Calculated properties

harmonic transition-state theory on optB88-vdW//rev-vdW-DF2 gives HCOOH* → HCO* + OH* on N(CH3)2-precovered Mo(110) (2.7 N(CH3)2/nm²) (in-plane cell area 1.12 nm²) (remark: the same calculation in rev-vdW-DF2 missed its lab check on clean surfaces' barriers) a log10 of the forward rate coefficient in s⁻¹ at 200 °C of 12.0, a log10 of the forward rate coefficient in s⁻¹ at 300 °C of 12.2, a log10 of the forward rate coefficient in s⁻¹ at 400 °C of 12.4 and a log10 of the reverse rate constant in s⁻¹ at 300 °C, per site at unit coverages of -2.8.
harmonic transition-state theory on r²SCAN+rVV10//rev-vdW-DF2 gives dissociation of adsorbed Si3H8 into adsorbed SiH3SiH2 and SiH3 on the Si-terminated (111) surface of C54 TiSi2 carrying 3.7 N(CH3)2 per nm² (in-plane cell area 1.36 nm²) (remark: the same calculation in rev-vdW-DF2 missed its lab check on clean surfaces' barriers; an adsorbed state may be short-lived; it may split as it lands; the layer rearranges into a higher form than its reference, and a lower one may exist; a lower path, on which other bonds change too, may exist) a log10 of the forward rate coefficient in s⁻¹ at 200 °C of -5.0, a log10 of the forward rate coefficient in s⁻¹ at 300 °C of -2.4 and a log10 of the forward rate coefficient in s⁻¹ at 400 °C of -0.6.
harmonic transition-state theory on optB88-vdW//rev-vdW-DF2 gives the reaction Ni(tmeda)Cl2* → NiCl2* + tmeda* on Al/Ni-terminated NiAl(110) precovered with 21.9 Ni per nm² (1.64 nm² cell, tmeda: tetramethylethylenediamine) (remark: the same calculation in rev-vdW-DF2 missed its lab check on clean surfaces' barriers; the program warned about an electronic state; an adsorbed state may be short-lived; the path may rise further; only an estimate, as no saddle converged; may be too fast, as any rise to the separated fragments isn't counted) a log10 of the forward rate coefficient in s⁻¹ at 200 °C of 12.8, a log10 of the forward rate coefficient in s⁻¹ at 300 °C of 12.9 and a log10 of the forward rate coefficient in s⁻¹ at 400 °C of 12.9.
harmonic transition-state theory on rev-vdW-DF2 gives the reaction H2* → 2 H* on Cl-precovered (9.2 nm⁻²), Si-terminated TaSi2(10-12) (in-plane cell area 1.53 nm²) (remark: this method missed its lab check on clean surfaces' barriers; the surface itself rearranges; the layer rearranges into a lower form than its reference; the layer has a lower arrangement that the search missed; counts from the reactant's rearranged layer; the top may be too high, as its layer is in a higher form than the reactant's; may include a further rebuilding of the surface; the layer is metastable; getting through the layer probably has a higher barrier) a log10 of the forward rate coefficient in s⁻¹ at 200 °C of 4.8, a log10 of the forward rate coefficient in s⁻¹ at 300 °C of 5.6 and a log10 of the forward rate coefficient in s⁻¹ at 400 °C of 6.1.
harmonic transition-state theory on rev-vdW-DF2 predicts that CCCHCO* → CCHCC* + O* on Ir(100) (remark: this method missed its lab check on barriers) has a log10 of the forward rate coefficient in s⁻¹ at 200 °C of 0.0, a log10 of the forward rate coefficient in s⁻¹ at 300 °C of 2.1, a log10 of the forward rate coefficient in s⁻¹ at 400 °C of 3.6 and a log10 of the reverse rate constant in s⁻¹ at 300 °C, per site at unit coverages of 4.5.
harmonic transition-state theory on optB88-vdW//rev-vdW-DF2 gives the surface reaction SiF3(a) → SiF2(a) + F(a) on the Si termination of HfSi(210) (unit cell axes b < c < a) (remark: the same calculation in rev-vdW-DF2 missed its lab check on barriers) a log10 of the forward rate coefficient in s⁻¹ at 200 °C of 10.3, a log10 of the forward rate coefficient in s⁻¹ at 300 °C of 10.8, a log10 of the forward rate coefficient in s⁻¹ at 400 °C of 11.1 and a log10 of the reverse rate constant in s⁻¹ at 300 °C, per site at unit coverages of 10.3.
harmonic transition-state theory on r²SCAN+rVV10//rev-vdW-DF2 gives H atom transfer from adsorbed SiHI3 to the Si-terminated Mo5Si3(110) surface, leaving SiI3* (remark: the same calculation in rev-vdW-DF2 missed its lab check on barriers; it probably has a faster way to split; DFT didn't follow the whole path) a log10 of the forward rate coefficient in s⁻¹ at 200 °C of 8.2, a log10 of the forward rate coefficient in s⁻¹ at 300 °C of 8.9, a log10 of the forward rate coefficient in s⁻¹ at 400 °C of 9.5, a log10 of the reverse rate constant in s⁻¹ at 300 °C, per site at unit coverages of -3.9 and a log10 γ at 300 °C, γ = reaction probability per gas-surface collision of -1.0.
harmonic transition-state theory on optB88-vdW//rev-vdW-DF2 predicts that CH3OH* → CH3* + OH* on PF3-precovered Ru(0001) (2.9 PF3/nm²) (in-plane cell area 1.02 nm²) (remark: the same calculation in rev-vdW-DF2 missed its lab check on clean surfaces' barriers; the program warned about an electronic state) has a log10 of the forward rate coefficient in s⁻¹ at 200 °C of -3.0, a log10 of the forward rate coefficient in s⁻¹ at 300 °C of -0.1, a log10 of the forward rate coefficient in s⁻¹ at 400 °C of 2.0, a log10 of the reverse rate constant in s⁻¹ at 300 °C, per site at unit coverages of -6.5 and a log10(s_r) at 300 °C, with s_r the reactive sticking coefficient without blocking by the layer of -8.1.
harmonic transition-state theory on RPBE//rev-vdW-DF2 gives the dissociation of adsorbed SiF2CH3 into adsorbed SiFCH3 and F on Ni/Si-terminated NiSi(010) (b < a < c setting) a log10 of the forward rate coefficient in s⁻¹ at 200 °C of 7.1, a log10 of the forward rate coefficient in s⁻¹ at 300 °C of 8.1, a log10 of the forward rate coefficient in s⁻¹ at 400 °C of 8.8 and a log10 of the reverse rate constant in s⁻¹ at 300 °C, per site at unit coverages of 5.6.
harmonic transition-state theory on optB88-vdW//rev-vdW-DF2 gives the reaction AlCl* → Al* + Cl* on Al/Rh-terminated RhAl(110) precovered with 7.9 P per nm² (1.01 nm² cell) (remark: the same calculation in rev-vdW-DF2 missed its lab check on clean surfaces' barriers; the surface itself rearranges; the layer rearranges into a lower form than its reference; the layer has a lower arrangement that the search missed; the barrier may be too high, as the path starts above the reactants' lowest state; counts from the reactant's rearranged layer; the top may be too high, as its layer is in a higher form than the reactant's; the search may have missed a lower arrangement of the layer) a log10 of the forward rate coefficient in s⁻¹ at 200 °C of -8.0, a log10 of the forward rate coefficient in s⁻¹ at 300 °C of -4.3 and a log10 of the forward rate coefficient in s⁻¹ at 400 °C of -1.8.
harmonic transition-state theory on r²SCAN+rVV10//rev-vdW-DF2 gives the dissociation step *CHCHCCHCHCHCO → *CHCHCHCCHCH + *CO on the (100) facet of Rh (remark: the same calculation in rev-vdW-DF2 missed its lab check on barriers) a log10 of the forward rate coefficient in s⁻¹ at 200 °C of 3.4, a log10 of the forward rate coefficient in s⁻¹ at 300 °C of 5.2, a log10 of the forward rate coefficient in s⁻¹ at 400 °C of 6.5 and a log10 of the reverse rate constant in s⁻¹ at 300 °C, per site at unit coverages of 0.9.
harmonic transition-state theory on optB88-vdW//rev-vdW-DF2 predicts that the reaction Al(CH3CH(CH2)CH3)2Cl* → Al(CH3CH(CH2)CH3)2* + Cl* on Al/Cu-terminated θ-CuAl2(101) (remark: the same calculation in rev-vdW-DF2 missed its lab check on barriers) has a log10 of the forward rate coefficient in s⁻¹ at 200 °C of 12.4, a log10 of the forward rate coefficient in s⁻¹ at 300 °C of 12.5, a log10 of the forward rate coefficient in s⁻¹ at 400 °C of 12.5, a log10 of the reverse rate constant in s⁻¹ at 300 °C, per site at unit coverages of 12.3 and a log10 γ at 300 °C, γ = reaction probability per gas-surface collision of 0.0.
harmonic transition-state theory on optB88-vdW//rev-vdW-DF2 gives Si3H8(ads) → SiH3SiHSiH3(ads) + H(ads) on CoSi2(111) (Si termination, Cl precoverage 9.0 nm⁻²) (in-plane cell area 1.12 nm²) (remark: the same calculation in rev-vdW-DF2 missed its lab check on clean surfaces' barriers; the surface itself rearranges; the layer rearranges into a higher form than its reference, and a lower one may exist; may include a further rebuilding of the surface) a log10 of the forward rate coefficient in s⁻¹ at 200 °C of -12.7, a log10 of the forward rate coefficient in s⁻¹ at 300 °C of -8.6, a log10 of the forward rate coefficient in s⁻¹ at 400 °C of -5.6, a log10 of the reverse rate constant in s⁻¹ at 300 °C, per site at unit coverages of 5.7 and a log10(s_r) at 300 °C, with s_r the reactive sticking coefficient without blocking by the layer of -20.6.
harmonic transition-state theory on RPBE//rev-vdW-DF2 gives the SiH2I2* → SiHI2* + H* step on RhSi(011) with Si termination, MnP prototype, axes b < a < c, and 8.8 Cl per nm² preadsorbed (in-plane cell area 1.58 nm²) (remark: no saddle, and the path may rise further; the reactant is unbound in this method, so this means little) a log10 of the forward rate coefficient in s⁻¹ at 200 °C of 8.3, a log10 of the forward rate coefficient in s⁻¹ at 300 °C of 9.2 and a log10 of the forward rate coefficient in s⁻¹ at 400 °C of 9.8.
harmonic transition-state theory on r²SCAN+rVV10//rev-vdW-DF2 predicts that the surface step HCOOH* + Br* → HCOO* + HBr* on the (110) face of tungsten (remark: the same calculation in rev-vdW-DF2 missed its lab check on barriers) has a lg(k_f/s⁻¹) at 200 °C, site-normalised, unit coverages of -2.0, a lg(k_f/s⁻¹) at 300 °C, site-normalised, unit coverages of 0.8, a lg(k_f/s⁻¹) at 400 °C, site-normalised, unit coverages of 2.7 and a log10 of the reverse rate constant in s⁻¹ at 300 °C, per site at unit coverages of 12.2.
harmonic transition-state theory on r²SCAN+rVV10//rev-vdW-DF2 gives the reaction Ru(Me-amd)2(CO)2* → Ru(Me-amd)2(CO)* + CO* on Al-terminated RuAl(100) precovered with 2.5 CH3 per nm² (1.61 nm² cell, Me-amd: N,N'-dimethylacetamidinate) (remark: the same calculation in rev-vdW-DF2 missed its lab check on clean surfaces' barriers; the barrier may be far too high, as the path may not begin at the reactant's lowest pose; the saddle has no imaginary mode on a rigid slab; DFT didn't follow the whole path; may be too fast, as any rise to the separated fragments isn't counted) a log10 of the forward rate coefficient in s⁻¹ at 200 °C of 0.8, a log10 of the forward rate coefficient in s⁻¹ at 300 °C of 2.8 and a log10 of the forward rate coefficient in s⁻¹ at 400 °C of 4.3.
harmonic transition-state theory on optB88-vdW//rev-vdW-DF2 gives the reaction SiCl4* → SiCl3* + Cl* on Si-terminated tetragonal MoSi2(112) precovered with 6.5 Br per nm² (1.24 nm² cell) (remark: the same calculation in rev-vdW-DF2 missed its lab check on clean surfaces' barriers; the surface itself rearranges; the layer has a lower arrangement that the search missed; the layer rearranges into a higher form than its reference, and a lower one may exist; may be too fast, as any rise to the separated fragments isn't counted) a log10 of the forward rate coefficient in s⁻¹ at 200 °C of -7.5, a log10 of the forward rate coefficient in s⁻¹ at 300 °C of -4.2 and a log10 of the forward rate coefficient in s⁻¹ at 400 °C of -1.8.
harmonic transition-state theory on rev-vdW-DF2 predicts that HCO(ads) → CH(ads) + O(ads) on HfN(100) with mixed Hf/N termination (remark: this method missed its lab check on barriers) has a log10 of the forward rate coefficient in s⁻¹ at 200 °C of -1.1, a log10 of the forward rate coefficient in s⁻¹ at 300 °C of 1.3, a log10 of the forward rate coefficient in s⁻¹ at 400 °C of 3.0 and a log10 of the reverse rate constant in s⁻¹ at 300 °C, per site at unit coverages of 1.1.
harmonic transition-state theory on RPBE//rev-vdW-DF2 predicts that Pt(111): cyclo[CCHCH(O)CHCH]* → cyclo[CCHCHCHCH]* + O* has a log10 of the forward rate coefficient in s⁻¹ at 200 °C of 3.9, a log10 of the forward rate coefficient in s⁻¹ at 300 °C of 5.6, a log10 of the forward rate coefficient in s⁻¹ at 400 °C of 6.9 and a log10 of the reverse rate constant in s⁻¹ at 300 °C, per site at unit coverages of 5.4.
harmonic transition-state theory on r²SCAN+rVV10//rev-vdW-DF2 gives the reaction Zr(CH3O)(MeCp)2(CH3)* → Zr(CH3O)(MeCp)2* + CH3* on Al-terminated D023-ZrAl3(110) (remark: the same calculation in rev-vdW-DF2 missed its lab check on barriers) a log10 of the forward rate coefficient in s⁻¹ at 200 °C of 8.2, a log10 of the forward rate coefficient in s⁻¹ at 300 °C of 9.0, a log10 of the forward rate coefficient in s⁻¹ at 400 °C of 9.6, a log10 of the reverse rate constant in s⁻¹ at 300 °C, per site at unit coverages of 1.7 and a log10 γ at 300 °C, γ = reaction probability per gas-surface collision of -0.1.
harmonic transition-state theory on rev-vdW-DF2 gives Al(C2H5)Cl2* → Al(C2H5)Cl* + Cl* on Al/Cu-terminated η2-CuAl(001) (axes b < c < a) (remark: this method missed its lab check on barriers) a log10 of the forward rate coefficient in s⁻¹ at 200 °C of 7.7, a log10 of the forward rate coefficient in s⁻¹ at 300 °C of 8.7, a log10 of the forward rate coefficient in s⁻¹ at 400 °C of 9.3, a log10 of the reverse rate constant in s⁻¹ at 300 °C, per site at unit coverages of 9.8 and a log10 γ at 300 °C, γ = reaction probability per gas-surface collision of 0.0.
harmonic transition-state theory on optB88-vdW//rev-vdW-DF2 gives the Br-loss step SiBrI* → SiI* + Br* on the ScSi(010) slab (Sc/Si-terminated, bulk cell edges c < a < b) (remark: the same calculation in rev-vdW-DF2 missed its lab check on barriers; no saddle was found on the path; further bonds break past the saddle) a log10 of the forward rate coefficient in s⁻¹ at 200 °C of 11.5, a log10 of the forward rate coefficient in s⁻¹ at 300 °C of 11.8, a log10 of the forward rate coefficient in s⁻¹ at 400 °C of 12.1 and a log10 of the reverse rate constant in s⁻¹ at 300 °C, per site at unit coverages of -3.2.